First-principles data

crystal; symmetry; system; method; remark; formation energy [eV per atom]
AgCu2In; P4/mmm; -; PBEsol; doubtful: it includes the strain energy of another functional's geometry; 0.03
trigonal NbMoCSi; P3m1, no. 156; -; PET-OMat-S (machine-learned potential); -; -0.22
Zr2NiPtGe2; P-4m2; 1 + 1 superlattice; PET-OMat-S (machine-learned potential); -; -0.88
zircon-type BTaO4; -; -; RPBE; doubtful: it includes the strain energy of another functional's geometry; -2.49